junction between In0.5625Al0.4375As0.9375Sb0.0625 and In0.3125Al0.0625Ga0.625As, strained to GaP0.3125Sb0.6875 (001) by HSE06 + SOC → electron barrier from the first layer into the second -0.299 eV, hole barrier from the first layer into the second -0.191 eV, calculated first layer's gap 1.168 eV, calculated second layer's gap 0.678 eV